Calculated properties

HSE06 gives C_O in RbSmO2 (R-3m) (remark: further charges may be stable; 4f levels left out) an E(+4/0) - E_VBM of 2.51 eV, an E_CBM - E(+4/0) of 2.42 eV, an E(0/−1) - E_VBM of 3.34 eV, an E_CBM - E(0/−1) of 1.59 eV, an E(−1/−2) - E_VBM of 3.95 eV and an E_CBM - E(−1/−2) of 0.98 eV.

r2SCAN+rVV10 gives the (101) surface of Sr2As (I4/mmm) (ending in half a plane of Sr over Sr and As) a direction-averaged surface stress (tensile positive) of 1.0 N/m.

r²SCAN predicts that the (011) surface of ZrMnIr (Imma) (ending in 0.75 Zr (out of Zr) over Ir and, on the other side, ending in 0.25 Zr (out of Zr) over Mn2Ir) has an average surface energy of 2.37 J/m2 and a half the trace of the mean surface stress tensor (tensile positive) of 1.4 N/m.

r²SCAN predicts that Al on Zr's site in HfZrO4 (Pc) (an ordered alloy) (remark: the host may rearrange around Al_Zr(+1)) has an E(+1/0) - E_VBM of -0.10 eV.

r2SCAN with HSE06 band edges predicts that O vacancy in CaMgGe2O6 (C2/c) (site 8f at 0.14 0.26 0.66, in the growth that favours it most) (remark: further charges may be stable) has a defect formation energy with EF halfway between the VBM and CBM of 0.63 eV.

r2SCAN+rVV10 with HSE06 band edges gives a vanadium atom occupying a mercury lattice site in HgBeTe2 (I-42d) (remark: further charges may be stable) an unpaired electron number in the q = +1 state of 2, an unpaired electron number in the q = 0 state of 3 and an unpaired electron number in the q = -1 state of 4.

r²SCAN gives the (Y_Hf–Ti_Hf) defect complex in monoclinic hafnium oxide an E(0/−1) - E_VBM of 0.05 eV, an E(−1/−2) - E_VBM of 3.63 eV and an E(−2/−3) - E_VBM of 4.67 eV.

HSE06 predicts that a (110)-oriented GdO2 surface (C2/m) (O-terminated, with Gd beneath, from the bulk band edges) has an electron affinity of 0.07 eV.

r²SCAN gives a dilute Zr solute in B13C2 (R-3m) (remark: it replaces B; with a chemical potential of -0.02 eV for the replaced atom) an enthalpy of solution from the pure element of -1.74 eV.

r²SCAN gives the (101) surface of CaZnF4 (I41/a) (ending in F over Ca) an energy of filled surface states above the top of the valence band of 0.21 eV and a direction-averaged surface stress (tensile positive) of 1.0 N/m.

r²SCAN predicts that a (001)-oriented strontium scandate surface (Pnma) (O-terminated, with SrO beneath, from the bulk band edges) has an electron affinity of 1.64 eV.

r²SCAN predicts that the (Si_Ga–Si_As) defect complex in gallium arsenide has a pair binding energy (isolated defects minus complex) for (Si_As-Si_Ga) (q = 0) formed from Si_As (q = -1) + Si_Ga (q = +1) of 0.58 eV.